{"formula": "BaGe7P12", "sg": "R-3", "xc": "MACE-MPA-0 (machine-learned potential)", "remark": "without LO-TO splitting", "highest-frequency Γ mode without LO–TO splitting [cm⁻¹]": 363}